Q: What does transition-state theory on optB88-vdW//r2SCAN+rVV10 give for the reaction [C6H5N]H* + GaCl3 → [C6H5N]GaCl2* + HCl at a full inhibitor layer of aniline (bound by aniline → C6H6N* + ½ H2; 2.6 per nm²) on clean (110) facet of Mo (supercell area 1.54 nm², p_gas = 10 Pa) (remark: not checked against measurements; from a constrained structure, not a true saddle; the true top may be higher; with estimated vibrations)?
A: The log10 of the net rate per site in s⁻¹, ignoring competing reactions (150 °C) is -10.6, the log10 of the net rate per site in s⁻¹, ignoring competing reactions (250 °C) is -6.3 and the log10 of the net rate per site in s⁻¹, ignoring competing reactions (350 °C) is -5.0.

Q: What does a mean-field microkinetic model on r2SCAN+rVV10//rev-vdW-DF2 (worse than guessing on published processes) give for thermal Ir ALD (precursor: Ir(COD)Cp, reactant: HCOOH, substrate: Ir(111)) (doses: 10 Pa for 2 s then 100 Pa for 10 s, with 5 s purges, cod: 1,5-cyclooctadiene) (remark: this model missed its lab check; the model has no sink for the precursor's carbon, so any that stays limits growth; no growth of Ir, with solid C favoured; that may be false, as this functional puts deposition too far uphill)?
A: The net Ir growth per cycle (100 °C) is 0.00 atoms/nm², the net Ir growth per cycle (200 °C) is 0.00 atoms/nm² and the net Ir growth per cycle (400 °C) is 0.00 atoms/nm².

Task: estimate the r2SCAN result for LiNbO3 (R3c) (LiNbO3-type, (0001)[-1100] shear, other stress components relaxed).
Answer: strain energy (at 1.4% shear strain) 0.4 meV/atom, strain energy (at 3.5% shear strain) 2.5 meV/atom, strain energy (at 7% shear strain) 10.5 meV/atom, strain energy (at 10.5% shear strain) 24.4 meV/atom, strain energy (at 14% shear strain) 43.7 meV/atom and strain energy (at 17.5% shear strain) 67.0 meV/atom

Task: estimate the r2SCAN + spin-orbit coupling result for La3GaBr3 (Pm-3m) (geometry optimized at the r²SCAN level) (remark: without dispersion, so weakly bound layers or chains may lie too far apart).
Answer: ballistic conductance per area (across the (001) plane) 0.159 ×10¹⁵ S/m², ballistic conductance per area (across the (110) plane) 0.157 ×10¹⁵ S/m² and ballistic conductance per area (across the (111) plane) 0.158 ×10¹⁵ S/m²

Task: estimate the harmonic transition-state theory on rev-vdW-DF2 result for the reaction of adsorbed Ta(CH3)I4 with adsorbed H to form adsorbed TaI4 and adsorbed CH4 on the Al-terminated (110) facet of Al3Ta (remark: this method missed its lab check on barriers).
Answer: log10 of the forward rate constant in s⁻¹ (200 °C, per site at unit coverages) 5.2, log10 of the forward rate constant in s⁻¹ (300 °C, per site at unit coverages) 6.6, log10 of the forward rate constant in s⁻¹ (400 °C, per site at unit coverages) 7.6 and log10 of the backward rate constant in s⁻¹ (300 °C, per site at unit coverages) -9.2

Task: estimate the r2SCAN result for a Zn atom (bonded to 5 O; 2.62 Å from the defect) at interstitial H (charge -1; as a hydroxyl; nearest metals Zn at 2.6 Å, Zn at 2.7 Å, In at 2.7 Å, Ga at 3.1 Å and Ga at 3.3 Å) in a-InGaZnO4 (remark: such values missed their lab check; a learned potential made the glass; metals trap two of the electrons, and in HSE06 such forms are almost never as stable as charge +1; includes a lasting rearrangement of the glass).
Answer: quadrupole coupling C_Q of ⁶⁷Zn 19.4 MHz and field-gradient asymmetry η 0.87

Task: estimate the r2SCAN+rVV10//rev-vdW-DF2 result for RuCp2 adsorbed on Al-terminated RuAl(100) (remark: the same calculation in rev-vdW-DF2 missed its lab check).
Answer: adsorption energy (negative if bound) -0.62 eV and formation energy (against Ru(s), CH4(g) and H2(g)) 12.75 eV

Task: estimate the one-shot HSE06 on r2SCAN+rVV10 orbitals and geometries result for a free-standing (110) film of 8 cation layers cut from monoclinic (P21/c) HfO2 (with 1 HF taken up on each face per 38 Å² cell) (remark: not checked against measurements; sensitive to the arrangement of H; the k-mesh can miss a band edge).
Answer: ionisation energy (mean of both faces) 8.46 eV, electron affinity (mean of both faces) 2.59 eV and theoretical band gap (counting any surface states) 5.87 eV

Q: What does PBEsol on rescaled r2SCAN geometries give for a free-standing 0.71 nm thick (100) film of CoSi2 (Fm-3m) (5 atomic layers, both faces Si-terminated) (remark: this method missed its lab check on elements' work functions)?
A: The work function is 4.89 eV.

Task: estimate the r2SCAN+rVV10 result for a metal-ferroelectric-metal stack of (111)-oriented Pca2_1 Hf0.5Zr0.5O2 and Au(111) electrodes at zero bias (6 cation planes in the ordered alloy film, lattice mismatch taken up by straining the fcc gold, sharp-interface monodomain model, polarization relative to the cubic fluorite parent) (remark: not checked against measurements).
Answer: lower principal strain of the electrode to fit the film (positive if tensile) -7.2 % and higher principal strain of the electrode to fit the film (positive if tensile) -4.8 %

Task: estimate the ωB97M-V/SMD//B3LYP-D4 with no outer waters result for aqueous [Hf(C6H5O2)(OH)(H2O)5]²⁺ (dodecahedral, singlet, ligand bound by 1 phenolic O and 1 phenolic OH, protonated at coordinated phenolic O; ligand, in any protonation state: catecholate).
Answer: intrinsic atomic orbital charge on Hf 1.76 e, intrinsic atomic orbital charge on the catecholate ligand -0.36 e, mean intrinsic atomic orbital charge per water ligand 0.21 e, intrinsic atomic orbital charge on the hydroxide ligand -0.45 e and intrinsic atomic orbital charge on the most positive H 0.446 e

Q: What does r2SCAN on r2SCAN+rVV10 geometries give for a Cl atom (in C2H6ClSi; bonded to Si; accepting an H bond from N) of the adsorbed product of the step N-H* + SiMe3Cl → N-SiMe2Cl* + CH4 on (0001) face of beta-Si3N4 bearing 6.0 NH2 and 6.0 NH species per square nanometre (θ = 0.67 nm⁻²) (remark: the product may have lower forms)?
A: The Bader charge of Cl (ground state) is -0.79 e, the Bader charge of Cl (with the core hole, counting its charge) is 0.00 e and the adsorbate's gain of Bader electrons with the core hole (which overstates the charge transfer) is 0.13.

Task: estimate the r2SCAN+rVV10 result for SiH2(NHtBu)2 adsorbed on Si(100)-(2×1), with one H on each dimer atom (0.42 intact molecules per nm²).
Answer: deformation energy of the surface 0.01 eV, deformation energy of the adsorbate 0.01 eV, interaction energy of the deformed adsorbate and surface -0.52 eV and nonlocal dispersion term of the adsorption energy -0.42 eV

Task: estimate the RPBE result for a threefold-coordinated Ga atom with one dangling bond and three N neighbours, near the interface between SiO2 and the polar faces of GaN (0.7 Å into the GaN from interface 1, the Ga face, (0001), of GaN against SiO2, total charge 0, reaction: among the atoms of Ga• + HCl, a step that breaks O-H and forms Ga-Cl) (remark: one path at one site in one model; not checked against measurements).
Answer: energy of the initial state relative to the neutral dangling bond alone and HCl in the gas 0.49 eV and reaction energy from separated reactants to separated products 1.43 eV

Q: What does ωB97M-V/C-PCM//B3LYP-D4 give for the aqueous GeH(SiH3)F-SiH3 + F⁻ reaction (Ge–Si cleavage, SiGe cluster model) (3 additional explicit H₂O, etchant at 1 mol L⁻¹, associative reaction path) (remark: this method missed its lab check; ωB97M-V's barriers for Ge and SiGe are far above those from measured etch rates)?
A: The Gibbs energy barrier at 25 °C (largest rise from the reactants or any minimum reached first) is 136.2 kJ/mol and the log10 of the Eyring rate per bond in s⁻¹ (25 °C, 1 mol/L of etchant) is -11.1.

Task: estimate the HSE06-D3(BJ)//r2SCAN+rVV10 result for the reaction O-H* + SiMe3(NHSiMe3) → O-SiMe3* + SiMe3(NH2) (SiMe3(NHSiMe3) = hexamethyldisilazane) on methylated amorphous SiO2 (a model of SiOCH), with 2.8 Si-CH3 and 1.4 OH per nm² (1.45 nm² cell) (remark: not checked against measurements; one patch of a glass that a learned potential made; the slab may have a lower form).
Answer: reaction energy (from the separated reactants to the adsorbed products) -1.43 eV, reaction energy (from the separated reactants to the separated products) -0.88 eV and desorption energy of the gaseous product 0.55 eV